DFT results

At the DFT-r2SCAN level, EuRb2P2O7 [C2/c] shows a calculated least direct gap of 0.43 eV.